crystal & space group & method & energy of formation [eV/atom] \\
\hline
Cu11Zn & P2/m & DFT-r2SCAN & -0.02 \\
RbCuMgSe2 & Cmme, No. 67 & r2SCAN+rVV10 & -1.07 \\